DFT results

| formula | system | method | d_min(Cl_ads-Ti_surf) [Å] |
|---|---|---|---|
| AlMe2Cl on clean TiN(100) | intact molecule, surface coverage 0.86 nm^-2 | vdW-DF2 | 2.65 |